1. tetragonal La2Ir4GeP3 [P-4m2]: DFT (r2SCAN) reflectance (450 nm) 41 %, reflectance (550 nm) 42 %, reflectance (633 nm) 45 %, reflectance (650 nm) 45 %